Calculated properties

Crystal; Symmetry; Method; Lowest optical phonon frequency at Γ (imaginary shown as negative) [1/cm]
VPd; P4/mmm; vdW-DF3-opt1; 166.2